Computed values

r²SCAN+rVV10 run on GaMg2PN4 (Pc) finished: E_ST(h⁺) = 0.15 eV, depth of the in-gap state of the self-trapped hole = 0.67 eV